At the r2SCAN+U level, MgV4O10 in P-1 shows a formation energy of -2.50 eV per atom.